- orthorhombic CoTe2 (Pnnm), (120) surface, slab: large: r²SCAN fluorine adsorption energy calculated with the r²SCAN functional 0.30 eV
- LiMg9Zr10N20 (I-4), slab: large: r²SCAN fluorine adsorption energy calculated with the r²SCAN functional -0.21 eV
- G-phase MnAl$_{12}$(310) surface: r²SCAN fluorine adsorption energy calculated with the r²SCAN functional -1.92 eV
- Zr$_3$Hg$_2$C$_2$(0001) surface (R$\bar{3}$m), slab: large: r²SCAN fluorine adsorption energy calculated with the r²SCAN functional -0.49 eV
- fct iron platinum(101) surface: r²SCAN fluorine adsorption energy calculated with the r²SCAN functional -0.99 eV
- Mg$_4$ScHf$_3$N$_8$(01$\bar{1}$2) surface (R$\bar{3}$m), slab: large: r²SCAN fluorine adsorption energy calculated with the r²SCAN functional -0.11 eV
- Ti$_3$SnC(010) surface (Cmcm): r²SCAN fluorine adsorption energy calculated with the r²SCAN functional -2.30 eV
- Ti$_4$Pt$_2$C$_2$N(0001) surface (P$\bar{3}$m1), slab: large: r²SCAN fluorine adsorption energy calculated with the r²SCAN functional 0.27 eV
- Mo3NiPt2 (Cmmm), (131) surface: r²SCAN fluorine adsorption energy calculated with the r²SCAN functional -1.33 eV
- Sc$_{15}$Zr$_{21}$B$_4$C$_{36}$(110) surface (P4mm): r²SCAN fluorine adsorption energy calculated with the r²SCAN functional -2.20 eV
- Ta$_4$Co$_3$Au$_2$(110) surface (I4/mmm), slab: large: r²SCAN fluorine adsorption energy calculated with the r²SCAN functional -2.07 eV
- AgHfTi$_2$S$_6$(0001) surface (P$\bar{3}$1m), slab: large: r²SCAN fluorine adsorption energy calculated with the r²SCAN functional 0.12 eV
- Pt$_2$Ti$_4$N$_3$(0001) surface (P$\bar{3}$m1), slab: large: r²SCAN fluorine adsorption energy calculated with the r²SCAN functional 0.27 eV
- HfGeTe(001) surface (P4/nmm), slab: large: r²SCAN fluorine adsorption energy calculated with the r²SCAN functional -0.42 eV
- CoPdSn$_2$Te$_2$(001) surface (P2$_1$/c), slab: large: r²SCAN fluorine adsorption energy calculated with the r²SCAN functional -0.25 eV
- Cu$_3$Sb$_2$Te$_3$(401) surface (Pmmn), slab: large: r²SCAN fluorine adsorption energy calculated with the r²SCAN functional -0.35 eV
- orthorhombic Ni$_3$Sb(001) surface, slab: large: r²SCAN fluorine adsorption energy calculated with the r²SCAN functional 0.02 eV
- Mo2Pd (C2/m), (001) surface: r²SCAN fluorine adsorption energy calculated with the r²SCAN functional -0.05 eV
- CaZrP$_2$(100) surface (I4$_1$/amd): r²SCAN fluorine adsorption energy calculated with the r²SCAN functional -0.86 eV
- Co$_5$Au$_2$Al$_6$(001) surface (I4/mmm), slab: large: r²SCAN fluorine adsorption energy calculated with the r²SCAN functional 0.82 eV
- Ni$_2$SbTe(01$\bar{1}$2) surface (P$\bar{3}$m1), slab: large: r²SCAN fluorine adsorption energy calculated with the r²SCAN functional -0.09 eV
- Mn5Al8 (C2/m), (31-2) surface: r²SCAN fluorine adsorption energy calculated with the r²SCAN functional -1.28 eV
- Ti$_3$Au$_2$C$_2$Sb(0001) surface (R3m), slab: large: r²SCAN fluorine adsorption energy calculated with the r²SCAN functional 0.72 eV
- hexagonal niobium disilicide, slab: large: r²SCAN (remark: −1.74 eV and −1.13 eV on other faces) fluorine adsorption energy calculated with the r²SCAN functional -1.85 eV